First-principles data

GGA-PBEsol run on orthorhombic Eu2MgO3 [Immm], -2.4% biaxial strain in the (010) plane finished: lattice constant a = 3.204 Å, lattice constant b = 4.922 Å, lattice constant c = 9.990 Å, density = 7.933 g/cm³, mean distance to the nearest neighbour = 2.233 Å, shortest distance from Eu to its first shell of neighbours = 2.335 Å